Calculated properties

[r2SCAN] CdGeO3 (C2/c): stiffness matrix element C44 = 48.3 GPa, stiffness matrix element C55 = 35.8 GPa, stiffness matrix element C66 = 42.9 GPa, stiffness matrix element C15 = 20.4 GPa, stiffness matrix element C25 = 13.7 GPa, stiffness matrix element C35 = 24.7 GPa
[r2SCAN+rVV10] C4H9N4Sb (P-1): stiffness matrix element C24 = -0.1 GPa, stiffness matrix element C25 = 0.5 GPa, stiffness matrix element C26 = 1.8 GPa, stiffness matrix element C34 = 0.2 GPa, stiffness matrix element C35 = 2.0 GPa, stiffness matrix element C36 = -1.7 GPa
[r2SCAN] K4Nb2Si8O23 (P-1): stiffness matrix element C45 = -7.7 GPa, stiffness matrix element C46 = -2.0 GPa, stiffness matrix element C56 = 1.0 GPa
[r2SCAN] Fe2IrGe (F-43m): stiffness matrix element C11 = 228 GPa, stiffness matrix element C12 = 193 GPa, stiffness matrix element C44 = 107 GPa